compound & space group & theory & computed minimum direct band gap [eV] \\
\hline
BeKP & P$\bar{6}$m2 & QSGW & 2.579 \\